At the GGA-PBEsol level, GaAl3Mn4Ir4Fe4 (space group P-43m) shows an energy of mixing ΔE_mix (reference states: FeIrMnGa and FeIrMnAl, both in space group F-43m) of -1.312 meV atom⁻¹, a VRH shear modulus G of 74.66 GPa, a VRH-averaged elastic modulus E of 195.7 GPa, a highest Gamma-point phonon wavenumber of the calculated cell of 355.0 1/cm and a Hill-averaged Poisson ratio of 0.311.
At the MACE-MPA-0+D3(BJ) (machine-learned potential) level, Cu3AgHg2Si2Se4Te4 (space group C2) shows a volume of 25.9 A^3/atom.